Computed values

We ran PET-OMat-S (machine-learned potential) on a sheet of ZrPtS2Se2 (-0.75% biaxial strain in its plane) and found that its lowest optical phonon at the zone centre (negative if imaginary) is 62.09 cm⁻¹.